{"compound": "AgSb", "space_group": "Pmma, no. 51", "method": "DFT-PBEsol", "volume [Å³/atom]": 21.9}